formula; symmetry; functional; volume [Å³ per atom]
PtCaGe₂; Immm; r2SCAN meta-GGA; 19.7